VASP (PBE-D3) gives N2 adsorbed on NaF(001) under −2% strain a binding energy of 0.0784 eV.

HSE06 gives threefold-coordinated F in 4 nm HfO2 on 1.205 nm SiO2 with a +0.4 V dipole a binding energy of 0.000 eV.